First-principles data

compound & symmetry & case & functional & remark & result \\
\hline
gaseous Rh(NMe2)2 & - & name: bis(dimethylamido)rhodium & CCSD(T)//ωB97X-D3(BJ) & not checked against measurements & vertical ionization energy 7.09 eV \\
amorphous In-Ga-Zn oxide (In:Ga:Zn = 10:1:1) & - & O atom (bonded to 2 In and 1 Ga; to 3 In and 1 Ga without the defect; 3.86 Å from the defect) at an O vacancy (charge 0; the missing O was bonded to 4 In; nearest metals In at 1.5 Å, In at 1.9 Å, In at 2.4 Å, In at 2.6 Å and In at 3.7 Å) & r2SCAN meta-GGA & such values missed their lab check; a learned potential made the glass; includes a lasting rearrangement of the glass & quadrupole coupling C_Q of ¹⁷O 5.25 MHz; field-gradient asymmetry η 0.28 \\
initial complex formed between ReCl₅ and SiF₂ in the gas phase en route to the insertion product Re(SiClF₂)Cl₄ & - & spin triplet & PW6B95-D3(BJ)//ωB97X-D3(BJ) & not checked against measurements; strong spin-orbit coupling is left out & enthalpy at 298 K relative to the separated reactants -23.1 kJ/mol \\
the gas-phase ligand exchange SiH3I + AlH3 → SiH4 + AlH2I & - & - & PW6B95-D3(BJ)//ωB97X-D3(BJ) & not checked against measurements & reaction enthalpy at 298 K -76.2 kJ/mol \\
a-SiO₂ functionalized with OH at 4.1 groups/nm² & - & F atom (in F2Si; bonded to Si; one of 2 alike) of the adsorbed product of the step O-H* + O-SiF3* → (O)2SiF2* + HF (earlier: SiF4 binds at O-H and loses F as HF), surface coverage 0.69 nm⁻² & HSE06 ΔSCF on r²SCAN+rVV10 geometries & not checked against measurements; one small patch, and a learned potential made the glass; the surface is metastable, as it has a lower form; the product may have lower forms & core-level F 1s binding-energy shift (relative to F bonded to Si in gaseous SiF4) -1.29 eV \\
wurtzite gallium nitride & P6₃mc, hexagonal & (Ca_Ga + Sn_Ga) complex, charge 0, atom: N with 2 Ga at 1.91 Å, 1 Sn at 2.00 Å and 1 Ca at 2.26 Å, 2.0 Å from the defect & r²SCAN ΔSCF & such values missed their lab check & core-level N 1s binding-energy shift (relative to the perfect crystal) -0.36 eV; initial-state part of the N 1s shift (relative to the perfect crystal) -0.40 eV; final-state (screening) part of the N 1s shift (relative to the perfect crystal) 0.04 eV \\
non-crystalline In–Ga–Zn oxide with [In]:[Ga]:[Zn] = 2:1:2 & - & O atom (bonded to 3 In and 1 Ga; 3.28 Å from the defect) at an O vacancy holding one H (charge +1; as H on metal; the missing O was bonded to 3 In and 1 Zn; nearest metals In at 1.8 Å, Zn at 2.0 Å, In at 2.2 Å, Ga at 3.5 Å and Zn at 3.7 Å) & HSE06 on r²SCAN geometries & such values missed their lab check; a learned potential made the glass; includes a lasting rearrangement of the glass; the sign means little, as η is near 1 & quadrupole coupling C_Q of ¹⁷O -3.91 MHz \\
4H-silicon carbide & P6₃mc, hexagonal & (Al_Si + Cl_C) complex, 4H polytype, charge +1, spin 1/2, on the hexagonal site of C and the hexagonal site of Si, about Cs symmetry, nucleus: Si with 4 C at 1.88 to 1.90 Å and 1 Si at 2.62 Å, 2.62 Å from the atom with the most spin, mean of 2 alike & HSE06 hybrid DFT & the isotropic part lacks core polarization & isotropic ²⁹Si hyperfine coupling a -25.9 MHz; axial ²⁹Si hyperfine coupling b (A∥ = a + 2b) -1.07 MHz \\
monoclinic IGZO (InGaZnO₄) & P2/m, monoclinic & Co_Ga, Ga and Zn ordered in rows, charge -1, spin 3/2, about Cs symmetry, nucleus: Zn with 4 O at 1.94 to 2.01 Å, 3.31 Å from the atom with the most spin, mean of 2 alike & r²SCAN on HSE06 geometries & the sign means little, as η is near 1 & quadrupole coupling eQVzz/h of ⁶⁷Zn -7.84 MHz \\
SiMe3Cl adsorbed on bare GaSb(110) & - & coverage 0.63 per nm², intact & r²SCAN+rVV10 & - & deformation energy of the surface 0.04 eV; deformation energy of the adsorbate 0.04 eV; interaction energy of the deformed adsorbate and surface -0.64 eV; nonlocal dispersion term of the adsorption energy -0.31 eV \\
gas-phase dissociation WO2(OtBu)2 → WO(OtBu)2 + O & - & - & PBE0-D3(BJ)//ωB97X-D3(BJ) & not checked against measurements & bond dissociation energy at 0 K 6.95 eV \\
a-Al₂O₃ functionalized with OH at 7.2 groups/nm² & - & N atom (bonded to 2 C and Mo, and to Al of the surface) of intact adsorbed Mo(NtBu)2(NMe2)2, surface coverage 0.45 nm⁻² & PBEsol ΔSCF on r²SCAN+rVV10 geometries & not checked against measurements; one small patch, and a learned potential made the glass; the surface is metastable, as it has a lower form; at best metastable, as a reacted form is lower; a bond of the surface opens & core-level N 1s binding-energy shift (relative to N bonded to 2 C and Mo in gaseous Mo(NtBu)2(NMe2)2) 0.88 eV \\